PtPdTi<sub>2</sub>GeSi (Pmm2, no. 25), superlattice with a 1 + 1 repeat | PET-MAD-S 1.6+D3(BJ) (machine-learned potential) | isotropic shear modulus μ (Hill approximation) 64.08 GPa | Hill-averaged Young's modulus 169.0 GPa | max. Γ phonon freq. (computed cell) 334.4 cm^-1 | ν (Hill average) 0.319 | speed of sound (longitudinal, polycrystalline) 5.414 km/s | transverse sound velocity v<sub>t</sub> of the polycrystalline aggregate 2.793 km/s
Ge2SiCAs4O2 (P1), 2 + 2 superlattice | PBEsol | density 4.668 g/cm^3 | average nearest-neighbor distance 1.853 Å | lattice parameter a 5.930 Å | unit-cell parameter b 5.946 Å | lattice constant c 11.84 Å | average nearest-neighbor distance for silicon atoms 1.650 Å
HfSeTe, 2D sheet, parallel-stacked bilayer, Te on top of Se | PBE (remark: doubtful) | vacuum work function 4.90 eV
Fe<sub>4</sub>AlZr (F-43m, no. 216), superlattice with a 1 + 1 repeat | PBE (remark: doubtful: it includes the strain energy of another functional's geometry) | E<sub>f</sub> -0.27 eV per atom
Nb<sub>2</sub>ScLaO<sub>8</sub> (I-4, no. 82) | PBEsol | calculated VBM–CBM gap 3.46 eV
Bi2Te2S, sheet, two layers, turned 180°, Te over S | r2SCAN+rVV10 | calculated VBM–CBM gap 0.92 eV
VMoS<sub>4</sub> (P-6m2, no. 187) | LDA (VWN) | density of states within about 0.4 eV of the Fermi energy 0.405 states/eV per atom | largest on-site spin moment 0.001 μB
MoTaSe<sub>2</sub>S<sub>2</sub> (P3m1, no. 156), superlattice with a 4 + 4 repeat | rev-vdW-DF2 | density of states within about 0.4 eV of the Fermi energy 0.365 states/eV per atom
Ga<sub>2</sub>SbBi (R3m, no. 160) | PBEsol | atomic volume 30.1 Å³ per atom
SnPb3Se4 (R3m) | PET-OMAD-S (machine-learned potential) | E<sub>f</sub> -0.51 eV per atom
WS<sub>2</sub>, 2D sheet, double layer, interlayer rotation 180°, S–S eclipsed across the interface | rev-vdW-DF2 | lattice parameter a 3.169 Å | average nearest-neighbor distance 2.416 Å | z<sub>max</sub> − z<sub>min</sub> of the atomic positions 9.947 Å | spacing d between monolayer centers in the bilayer 6.790 Å
ZnMgCd<sub>2</sub>Te<sub>4</sub> (I-4, no. 82), superlattice with a 1 + 1 repeat | PBE | electron effective mass 0.10 m₀
AlInO<sub>3</sub>, 2D sheet, bilayer, one layer rotated by 180°, O over deeper-lying O | PET-OMat-S+D3(BJ) (machine-learned potential) | interlayer binding energy of the bilayer 0.338 J m⁻²
Mn<sub>2</sub>AsP (Pmc2<sub>1</sub>, no. 26), superlattice with a 1 + 1 repeat | r2SCAN | density of states within about 0.4 eV of the Fermi energy 0.489 states/eV per atom | near-E<sub>F</sub> spin polarization -23.94 % | largest on-site spin moment 2.025 μB
TiZrCl<sub>8</sub> (P2, no. 3), superlattice with a 1 + 1 repeat | PBE+D3(BJ) | density 2.707 g/cm^3 | average nearest-neighbor distance 2.325 Å | lattice parameter a 6.052 Å | unit-cell parameter b 7.285 Å | lattice constant c 6.184 Å | interaxial angle β in the conventional cell 108.0 deg
Ru<sub>2</sub>TaSc (Fm-3m, no. 225) | PBE (remark: doubtful: it includes the strain energy of another functional's geometry) | E<sub>f</sub> -0.59 eV per atom
LaYBr3Cl3 (P-6), 1 + 1 superlattice | PBE | calculated VBM–CBM gap 3.50 eV
GaAlSc<sub>4</sub>N<sub>6</sub> (Pmmm, no. 47), superlattice with a 1 + 1 repeat | PBE | average distance from Al to its 6 nearest neighbors 2.162 Å
Fe<sub>2</sub>Ru<sub>2</sub>NbTaSc<sub>2</sub> (P4mm, no. 99), superlattice with a 1 + 1 repeat | PBEsol | density 9.433 g/cm^3 | average nearest-neighbor distance 2.648 Å | lattice parameter a 4.372 Å | lattice constant c 6.239 Å | average distance from Ta to its 8 nearest neighbors 2.636 Å | average distance from Nb to its 8 nearest neighbors 2.636 Å
Zn<sub>6</sub>SSe<sub>5</sub> (Cm, no. 8) | GLLB-SC | electron effective mass 0.13 m₀
W<sub>2</sub>Nb (Fmmm, no. 69) | vdW-DF-C09 | E<sub>f</sub> -0.06 eV per atom
BaSrZrTiO6 (Pmm2), 2 + 2 superlattice | r2SCAN | calculated VBM–CBM gap 2.80 eV
zinc-blende AlAs (F-43m) | PBEsol | isotropic shear modulus μ (Hill approximation) 39.38 GPa | Hill-averaged Young's modulus 99.99 GPa | C<sub>11</sub> 107.8 GPa | C<sub>12</sub> 54.57 GPa | C<sub>44</sub> 51.23 GPa | ν (Hill average) 0.270; vs experiment: shear modulus = 44 GPa, Young's modulus = 116 GPa, C11 = 119 GPa (zincblende, 298 K), C12 = 57.2 GPa (zinc blende, 300 K), C44 = 57.2 GPa (zinc blende, 300 K), Poisson's ratio = 0.27
Ru<sub>2</sub>CoMnO<sub>6</sub> (R3, no. 146), superlattice with a 1 + 1 repeat | PET-OMat-S (machine-learned potential) (remark: not the ground state) | incompressibility 184 GPa
PdCoFe (P3m1, no. 156) | PBEsol | E<sub>f</sub> 0.10 eV per atom
BP, 2D sheet | rev-vdW-DF2 | ionization potential 5.24 eV
CsSnIClBr (Pmmm), 1 + 1 superlattice | PBEsol | E<sub>f</sub> -1.30 eV per atom
SbBiSeTe<sub>2</sub>, 2D sheet, double layer, interlayer rotation 180°, Te–Te eclipsed across the interface | PBE+D3(BJ) | lattice parameter a 4.215 Å | average nearest-neighbor distance 3.010 Å | z<sub>max</sub> − z<sub>min</sub> of the atomic positions 18.16 Å | spacing d between monolayer centers in the bilayer 10.98 Å
CoO<sub>2</sub>, 2D sheet | LDA | calculated VBM–CBM gap 0.00 eV
PdGe (P63/mmc) | PBE | E<sub>f</sub> -0.36 eV per atom
WNb (P4/nmm, no. 129), superlattice with a 2 + 2 repeat | MACE-MPA-0 (machine-learned potential) | atomic volume 17.1 Å³ per atom
AlVScAs (Pmn2<sub>1</sub>, no. 31) | PET-OMAD-S (machine-learned potential) | atomic volume 16.3 Å³ per atom